First-principles data

PBEsol+SOC gives Zn4FeTi5 [P4/mmm, #123] a net magnetization of 0.02 μB per atom.

HSEsol gives InGa2 [I4/mmm] (+3% uniaxial strain along [100], other dimensions held) (remark: doubtful: differences from other cells or methods may come from unequal k-meshes, smearings or other settings) a strain-induced change in total energy of 3.378 meV per atom and a longitudinal stress in uniaxial tension (+) or compression (−) of 1.045 GPa.